* CaO<sub>2</sub> (space group No. 71), conduction-band electrons: r2SCAN + SOC Seebeck coefficient at room temperature and a carrier concentration of 1e+18 cm⁻³ -570 μV K⁻¹, Seebeck coefficient at room temperature and a carrier concentration of 1e+19 cm⁻³ -372 μV K⁻¹, Seebeck coefficient at room temperature and a carrier concentration of 1e+20 cm⁻³ -187 μV K⁻¹, Seebeck coefficient at room temperature and a carrier concentration of 1e+21 cm⁻³ -65 μV K⁻¹
* GaLiSi (space group No. 216), p-type conduction: r2SCAN + SOC (remark: The undoped crystal's own electrons and holes change the coefficient by 10 μV/K or more up to 10¹⁹ per cm³ at 600 K and up to 10²⁰ at 900 K, and the second set's often at heavier doping and lower temperature too. Those values hang on the gap, and on giving electrons and holes the same relaxation time. r2SCAN usually makes a gap too narrow. HSE06 gives these bands a gap of 0.54 eV) Seebeck coefficient at room temperature and a carrier concentration of 1e+18 cm⁻³ 456 μV K⁻¹, Seebeck coefficient at room temperature and a carrier concentration of 1e+19 cm⁻³ 267 μV K⁻¹, Seebeck coefficient at room temperature and a carrier concentration of 1e+20 cm⁻³ 106 μV K⁻¹, Seebeck coefficient at room temperature and a carrier concentration of 1e+21 cm⁻³ 24 μV K⁻¹
* C<sub>10</sub>H<sub>8</sub>CdCl<sub>2</sub>N<sub>2</sub> (space group No. 50), conduction-band electrons: HSE06 + SOC (remark: The electrons are so heavy that they may hop rather than move in bands, which the calculation assumes) Seebeck coefficient at room temperature and a carrier concentration of 1e+18 cm⁻³ -689 μV K⁻¹, Seebeck coefficient at room temperature and a carrier concentration of 1e+19 cm⁻³ -491 μV K⁻¹, Seebeck coefficient at room temperature and a carrier concentration of 1e+20 cm⁻³ -293 μV K⁻¹, Seebeck coefficient at room temperature and a carrier concentration of 1e+21 cm⁻³ -95 μV K⁻¹
* AgInO<sub>5</sub>Se (space group No. 15), conduction-band electrons: r2SCAN + SOC Seebeck coefficient at room temperature and a carrier concentration of 1e+18 cm⁻³ -357 μV K⁻¹, Seebeck coefficient at room temperature and a carrier concentration of 1e+19 cm⁻³ -172 μV K⁻¹, Seebeck coefficient at room temperature and a carrier concentration of 1e+20 cm⁻³ -49 μV K⁻¹
* LaTiNbO6 (space group C2), holes: HSE06 + SOC Seebeck coefficient at room temperature and a carrier concentration of 1e+18 cm⁻³ 683 μV K⁻¹, Seebeck coefficient at room temperature and a carrier concentration of 1e+19 cm⁻³ 485 μV K⁻¹, Seebeck coefficient at room temperature and a carrier concentration of 1e+20 cm⁻³ 292 μV K⁻¹, Seebeck coefficient at room temperature and a carrier concentration of 1e+21 cm⁻³ 127 μV K⁻¹
* CuPt<sub>2</sub>S<sub>4</sub> (space group No. 10), conduction-band electrons: HSE06 + SOC Seebeck coefficient at room temperature and a carrier concentration of 1e+18 cm⁻³ -384 μV K⁻¹, Seebeck coefficient at room temperature and a carrier concentration of 1e+19 cm⁻³ -210 μV K⁻¹, Seebeck coefficient at room temperature and a carrier concentration of 1e+20 cm⁻³ -118 μV K⁻¹, Seebeck coefficient at room temperature and a carrier concentration of 1e+21 cm⁻³ -50 μV K⁻¹
* CaO<sub>6</sub>SbV (space group No. 163), conduction-band electrons: HSE06 + SOC Seebeck coefficient at room temperature and a carrier concentration of 1e+18 cm⁻³ -591 μV K⁻¹, Seebeck coefficient at room temperature and a carrier concentration of 1e+19 cm⁻³ -394 μV K⁻¹, Seebeck coefficient at room temperature and a carrier concentration of 1e+20 cm⁻³ -204 μV K⁻¹, Seebeck coefficient at room temperature and a carrier concentration of 1e+21 cm⁻³ -46 μV K⁻¹
* sinhalite (AlBMgO<sub>4</sub>), p-type conduction: r2SCAN + SOC Seebeck coefficient at room temperature and a carrier concentration of 1e+18 cm⁻³ 702 μV K⁻¹, Seebeck coefficient at room temperature and a carrier concentration of 1e+19 cm⁻³ 504 μV K⁻¹, Seebeck coefficient at room temperature and a carrier concentration of 1e+20 cm⁻³ 307 μV K⁻¹, Seebeck coefficient at room temperature and a carrier concentration of 1e+21 cm⁻³ 124 μV K⁻¹
* Cu2ZnSnS4 (space group I-4), holes: r2SCAN + SOC (remark: The undoped crystal's own electrons and holes change the coefficient by 10 μV/K or more up to 10¹⁸ per cm³ at 600 K and up to 10¹⁹ at 900 K, and the second set's often at heavier doping and lower temperature too. Those values, of which some even have their sign reversed, hang on the gap, and on giving electrons and holes the same relaxation time. r2SCAN usually makes a gap too narrow. HSE06 gives these bands a gap of 1.32 eV) Seebeck coefficient at room temperature and a carrier concentration of 1e+18 cm⁻³ 556 μV K⁻¹, Seebeck coefficient at room temperature and a carrier concentration of 1e+19 cm⁻³ 364 μV K⁻¹, Seebeck coefficient at room temperature and a carrier concentration of 1e+20 cm⁻³ 201 μV K⁻¹, Seebeck coefficient at room temperature and a carrier concentration of 1e+21 cm⁻³ 76 μV K⁻¹
* T-YTaO4 (space group I41/a), electrons: r2SCAN + SOC Seebeck coefficient at room temperature and a carrier concentration of 1e+18 cm⁻³ -725 μV K⁻¹, Seebeck coefficient at room temperature and a carrier concentration of 1e+19 cm⁻³ -527 μV K⁻¹, Seebeck coefficient at room temperature and a carrier concentration of 1e+20 cm⁻³ -329 μV K⁻¹, Seebeck coefficient at room temperature and a carrier concentration of 1e+21 cm⁻³ -135 μV K⁻¹
* BClH<sub>4</sub>Na<sub>2</sub>O<sub>4</sub> (space group No. 129), p-type conduction: HSE06 + SOC Seebeck coefficient at room temperature and a carrier concentration of 1e+18 cm⁻³ 726 μV K⁻¹, Seebeck coefficient at room temperature and a carrier concentration of 1e+19 cm⁻³ 528 μV K⁻¹, Seebeck coefficient at room temperature and a carrier concentration of 1e+20 cm⁻³ 330 μV K⁻¹, Seebeck coefficient at room temperature and a carrier concentration of 1e+21 cm⁻³ 143 μV K⁻¹
* MgHgTe2 (space group Pmn21), holes: r2SCAN + SOC (remark: The undoped crystal's own electrons and holes change the coefficient by 10 μV/K or more up to 10¹⁸ per cm³ at 900 K, and the second set's often at heavier doping and lower temperature too. Those values hang on the gap, and on giving electrons and holes the same relaxation time. r2SCAN usually makes a gap too narrow. HSE06 gives these bands a gap of 1.14 eV) Seebeck coefficient at room temperature and a carrier concentration of 1e+18 cm⁻³ 458 μV K⁻¹, Seebeck coefficient at room temperature and a carrier concentration of 1e+19 cm⁻³ 272 μV K⁻¹, Seebeck coefficient at room temperature and a carrier concentration of 1e+20 cm⁻³ 128 μV K⁻¹, Seebeck coefficient at room temperature and a carrier concentration of 1e+21 cm⁻³ 25 μV K⁻¹